HSE06 gives NiAs-type platinum monobismuthide in P6_3/mmc (remark: not checked against measurements) a specific Sharvin conductance, (0001) plane of 0.682 ×10¹⁵ S/m², a specific Sharvin conductance, (10-10) plane of 0.810 ×10¹⁵ S/m², a specific Sharvin conductance, (11-20) plane of 0.824 ×10¹⁵ S/m², a specific Sharvin conductance, (10-11) plane of 0.766 ×10¹⁵ S/m² and an orientation-averaged ballistic conductance per unit area of 0.760 ×10¹⁵ S/m². r2SCAN predicts that the H_i–H_i complex in alpha-tin(II) oxide in P4/nmm (charge 0, atom: Sn with 4 O at 2.20 Å, 2.3 Å from the defect) has a Sn Bader charge q (ground state) of 1.38 e and a change in Sn Bader charge relative to the perfect crystal of 0.06 e. rev-vdW-DF2 gives CH3OH(ads) → CH3O(ads) + H(ads) on the Mo(321) surface a stretched O-H bond length in the TS geometry (bond breaking) of 1.30 Å, a modulus of the imaginary harmonic frequency of the transition structure on a rigid slab of 1385 cm⁻¹, a net adsorbate charge at the transition state from Bader analysis of -0.43 e and a ZPE correction to E_a,fwd of -0.20 eV. HSE06 on r2SCAN geometries predicts that a Ga atom (bonded to 5 O; 3.97 Å from the defect) at interstitial H (charge -1; as a hydroxyl; nearest metals Ga at 2.4 Å, In at 2.6 Å, In at 2.6 Å, Ga at 2.8 Å and In at 2.9 Å) in amorphous In-Ga oxide (In:Ga = 2:1) (remark: such values missed their lab check; a learned potential made the glass; metals trap two of the electrons, and in HSE06 such forms are almost never as stable as charge +1) has a gallium-71 quadrupolar coupling C_Q of -5.1 MHz. scalar-relativistic LDA gives an isolated pair of neutral Ti and Os atoms (lowest electronic state found, spin-unrestricted) (remark: unlike r2SCAN's) an excess of α over β electrons at an interatomic distance of 0.3 Å of 2 and an excess of α over β electrons at an interatomic distance of 0.35 Å of 2. r2SCAN + Boltzmann transport with a constant mean free path gives YCoGe2 in Cmcm (r²SCAN geometry, c < a < b setting) (remark: this method missed its lab check; so anisotropic that a polycrystal's value can lie far from the mean) a 295 K ordinary Hall coeff. (low field, B along a, − for electrons, + for holes) of 3.13 ×10⁻¹⁰ m³/C, a low-field ordinary Hall constant at 295 K for a field applied along the b direction (positive if hole-like) of 0.408 ×10⁻¹⁰ m³/C, a low-field ordinary Hall coeff. (295 K, B ∥ c, n-type negative) of 1.59 ×10⁻¹⁰ m³/C and a direction-averaged ordinary low-field Hall coefficient R_H at 295 K (negative for electrons) of 1.71 ×10⁻¹⁰ m³/C. HSE06 on r2SCAN geometries gives an H on metal at an O vacancy holding one H (charge -1; with two electrons trapped on metals) in amorphous In-Ga-Zn oxide (In:Ga:Zn = 1:1:2) (remark: such values missed their lab check, which had only other elements; a learned potential made the glass; most sites may ionize in a larger cell; most sites include a lasting rearrangement of the glass; most sites are probably less stable than at charge +1) an avg. absolute ²H QCC (C_Q, 13 sites) of 0.068 MHz, a min. absolute ²H QCC (C_Q, 13 sites) of 0.048 MHz, a magnitude of the ²H NQCC C_Q, highest of 13 sites of 0.084 MHz, a 1σ dispersion in the magnitude of C_Q (e²qQ/h) for ²H over 13 sites of 0.011 MHz, a size of the quadrupole coupling C_Q of ²H (mean over the 4 sites where it's bonded to 1 Ga and 1 Zn) of 0.075 MHz and a size of the quadrupole coupling C_Q of ²H (mean over the 4 sites where it's bonded to 1 In and 1 Zn) of 0.067 MHz. DD-PBE0 gives substitutional N on the O site in amorphous Ga-Zn-O (Ga:Zn = 1:1) (in place of an O atom that had two Ga neighbors at 1.83 and 1.88 Å and one Zn neighbor at 1.99 Å) (remark: a learned potential made the glass; not checked against measurements, and a related check on crystals missed; a single hole may be bound too weakly; one site in one model) a (0/+) CTL below the CBM of 2.01 eV, a (-/0) CTL below the CBM of 1.66 eV, a (0/+) CTL above the VBM of 2.23 eV and a (-/0) CTL above the VBM of 2.57 eV. PBE0-D3(BJ)//ωB97X-D3(BJ) gives gaseous Ir(C2H4)2 (name: bis(ethylene)iridium) (remark: not checked against measurements; a ground state's spin is unsure; the ion may have a lower form) an adiabatic ionisation energy of 7.43 eV. transition-state theory on r2SCAN+rVV10 gives the reaction O-ZnEt* + O3 → O-Zn(CH2CH2-OOOH)* (oxidant's insertion; following O-H* + ZnEt2 → O-ZnEt* + C2H6; the grafted Zn is bonded to one O and one OH of the surface) on hydroxylated wurtzite ZnO(0001) with 5.6 bridging OH/nm² (1.08 nm² supercell) (remark: not checked against measurements; a higher saddle may lie on the way; a spin crossing wasn't calculated; an electron probably moves on adsorption; its electronic state is in doubt; one determinant describes ozone poorly; the polar slab has an unscreened field; the surface has already gained unpaired spins) a log₁₀ of the first-order rate constant for reaction from the adsorbed state, in s⁻¹, at 100 °C of -0.5, a log₁₀ of the first-order rate constant for reaction from the adsorbed state, in s⁻¹, at 200 °C of 2.4, a log₁₀ of the first-order rate constant for reaction from the adsorbed state, in s⁻¹, at 300 °C of 4.2 and a log₁₀ of the first-order rate constant for reaction from the adsorbed state, in s⁻¹, at 400 °C of 5.6. transition-state theory on r2SCAN+rVV10 gives the reaction [C4H12NSi]* + Ru(tmm)(CO)3 → [C4H12NSi]Ru(tmm)(CO)2* + CO (Ru(tmm)(CO)3 = tricarbonyl(trimethylenemethane)ruthenium) at a full inhibitor layer of bis(dimethylamino)dimethylsilane (bound by SiMe2(NMe2)2 + H* → SiC4H12N* + C2H7N; 3.1 per nm²), less one molecule per cell, on a-Ta2O5 slab with 4.7 surface OH per nm² (1.27 nm² supercell, gas pressure 10 Pa) (remark: not checked against measurements; an unconfirmed saddle; one patch of a glass that a learned potential made; the slab has a lower form; with estimated vibrations) a base-10 logarithm of the per-site net rate in s⁻¹ at 150 °C, assuming no competing reactions of -17.9, a base-10 logarithm of the per-site net rate in s⁻¹ at 250 °C, assuming no competing reactions of -14.6 and a base-10 logarithm of the per-site net rate in s⁻¹ at 350 °C, assuming no competing reactions of -12.3. transition-state theory on ωB97M-V//r2SCAN+rVV10 gives the reaction [C4H9O3P]H* + Ru(EtCp)(dmpd) → [C4H9O3P]Ru(EtCp)* + Hdmpd (Ru(EtCp)(dmpd) = (2,4-dimethylpentadienyl)(ethylcyclopentadienyl)ruthenium) at a full inhibitor layer of butylphosphonic acid (bound by BuPO3H2 + OH* → PC4H10O3* + H2O; 3.4 per nm²) on a-SiO2 slab with 4.1 surface OH per nm² (1.45 nm² supercell, gas pressure 10 Pa) (remark: not checked against measurements; one patch of a glass that a learned potential made; the separated products may be too high; the slab has a lower form; with estimated vibrations) a k_B T² d ln k_des/dT for the gaseous product at 250 °C of 1.42 eV and a log10 of the desorption rate constant of the gaseous product in s⁻¹ at 250 °C of 0.5. r2SCAN predicts that an O atom (bonded to 3 In and 1 Ga; 3.87 Å from the defect) at an O vacancy holding one H (charge +1; as H on metal; the missing O was bonded to 1 In and 3 Ga; nearest metals Ga at 2.1 Å, Ga at 2.1 Å, In at 2.2 Å, Ga at 2.4 Å and Ga at 3.2 Å) in amorphous In-Ga oxide (In:Ga = 1:2) (remark: not checked against measurements; a learned potential made the glass; without the cell's charged background, about 0.2 eV higher per unit of positive charge; with the core hole its sign may differ) has an initial-state O 1s core-level binding energy shift relative to the O average in the defect-free film of 0.04 eV and a ΔE_B(O 1s, initial state) with respect to the same site in the defect-free cell of 0.20 eV. B2GP-PLYP-D3(BJ)//ωB97X-D3(BJ) predicts that gaseous Al(SiH3)3 (name: tris(silyl)aluminium) (remark: not checked against measurements) has a VIE of 9.07 eV, an adiabatic ionisation energy of 8.22 eV, an EA_v of 1.09 eV, an adiabatic electron affinity of 1.42 eV and an anion vertical electron detachment energy (VEDE) of 2.03 eV. PBEsol (partly with r2SCAN force constants) + T-matrix and Boltzmann transport predicts that Nb_In in ZnInGaO4 (IGZO) in R3m (ordered model, q = +2, n_def = 1×10²⁰ cm⁻³, without phonon-carrier scattering) (remark: the same calculation in r2SCAN missed its lab check on dopants that give free carriers; the defect's scattering is probably a little low; the change in the bonds probably reaches beyond the atoms calculated; the real, disordered material conducts heat much less well) has a mean phonon relaxation rate due to defect scattering at 0.5 THz of 0.030 ns⁻¹, a mean phonon relaxation rate due to defect scattering at 1 THz of 0.41 ns⁻¹, a mean phonon relaxation rate due to defect scattering at 1.5 THz of 3.1 ns⁻¹, a mean phonon relaxation rate due to defect scattering at 2 THz of 53 ns⁻¹, a mean phonon relaxation rate due to defect scattering at 3 THz of 63 ns⁻¹ and a mean phonon relaxation rate due to defect scattering at 4 THz of 80 ns⁻¹. r2SCAN gives a Zn atom (bonded to 4 O; 1.80 Å from the defect) at an O vacancy (charge +2; the missing O was bonded to 2 In and 2 Zn; nearest metals Zn at 1.8 Å, Zn at 2.1 Å, In at 2.3 Å, In at 2.7 Å and Ga at 3.3 Å) in amorphous indium gallium zinc oxide with an atomic ratio of In:Ga:Zn = 2:1:1 (remark: not checked against measurements; a learned potential made the glass; includes a lasting rearrangement of the glass; without the cell's charged background, about 0.2 eV higher per unit of positive charge; with the core hole its sign may differ) an initial-state Zn 1s core-level binding energy shift relative to the Zn average in the defect-free film of 0.40 eV and a ΔE_B(Zn 1s, initial state) with respect to the same site in the defect-free cell of -0.07 eV. r2SCAN+rVV10 gives wurtzite-structure Al0.67Sc0.33N with 12.5% of its cation sites occupied by B (0 GPa, Al26Sc16B6N48 quasirandom supercell, single configuration) a CN_eff(Al) of 4.0, an average first-shell bond length of Al of 1.899 Å, a CN_eff(Sc) of 4.1, an average first-shell bond length of Sc of 2.096 Å, a CN_eff(B) of 2.9 and an average first-shell bond length of B of 1.501 Å. ωB97M-V//ωB97X-D3(BJ) gives the gas-phase dissociative ionization e⁻ + CH2tBu → CH3C(CH)(CH3)2 + H⁺ + 2 e⁻ (parent molecule: neopentyl radical) (remark: not checked against measurements; a ground state's spin is unsure) a thermodynamic threshold (T = 0 K) of 18.08 eV. rev-vdW-DF2 gives Zr in place of one Al atom 2.8 Å below the Al-terminated RuAl(100) surface (remark: this method missed its lab check on pure metals) an E_sub (Zr replacing Al, solid Zr and Al as references) of -0.01 eV and a seg. energy (ref. like site at depth 5.8 Å, negative favors this site) of 0.12 eV. r2SCAN on r2SCAN+rVV10 geometries gives a surface W atom (bonded to 10 W, and to In of the adsorbate; level with the adsorbate-free surface's top heavy atom; one of 4 alike) beside reacted InMe3 (split into CH3In (on W) and 2 × CH3 (on W)) on clean W(110) (0.88 nm⁻² coverage) (remark: other products may be lower) a ground-state QTAIM charge of W of -0.09 e, a Bader charge on W in the core-hole state, including the charge of the hole of -0.70 e and a range of initial-state W 4f7/2 core-level shifts among like atoms (max − min) of 0.24 eV. r2SCAN+rVV10 gives the reaction GeH4(g) → GeH3* + H* (dissociative adsorption; GeH3 goes to the Si atom and H to the As atom) at the two atoms of one dimer (bare Si and bare As) on clean Si(001)-(2×1) surface (2.36 nm² supercell) a TS distance between the Ge and Si atoms that become bonded of 3.10 Å, a TS distance between the H and As atoms that become bonded of 1.70 Å, a TS bond length of the Ge–H bond that is cleaved of 1.94 Å and a minimum possible magnitude of the imaginary frequency at the saddle point of 462 cm⁻¹. rev-vdW-DF2 on r2SCAN+rVV10 geometries predicts that one Li atom on a free-standing trigonal-prismatic (1H) WS2 monolayer missing one S atom from its upper face (remark: the same calculation in r2SCAN+rVV10 missed its lab check) has a −ΔE_ads at the most stable site, relative to the free atom of 2.26 eV and a relative energy of the deepest site (zero: adatom on pristine sheet) of -0.97 eV. scalar-relativistic Hartree-Fock gives a pair of neutral Kr and Rb atoms in vacuum (lowest state found, E(AB) − E(A) − E(B)) (remark: not checked against measurements) an interaction energy at a separation of 3.5 Å of 0.168 eV and an interaction energy at a separation of 3.75 Å of 0.116 eV. RPBE predicts that interstitial N at the Σ7 (321)[-111] symmetric tilt grain boundary in CsCl-type NiAl (solute coverage of 1.09 nm⁻²) (remark: not checked against measurements) has a minimum E_seg with respect to an equivalent bulk NiAl site (negative if bound) of -1.02 eV.